{"compound": "H at the Σ3 (112)[1-10] symmetric tilt grain boundary (coherent twin) in bcc W", "system": "interstitial, 1.36 solute atoms per nm²", "method": "PBEsol with spin–orbit coupling + Landauer transport", "remark": "the same calculation in r2SCAN missed its lab check on pure metals' clean boundaries; may not be converged", "specific resistance added to the clean boundary's [fΩ m²]": -0.010, "specific resistance [fΩ m²]": 1.18, "mean electron reflection probability [%]": 47.9, "Landauer conductance per area [×10¹⁵ S/m²]": 0.4071}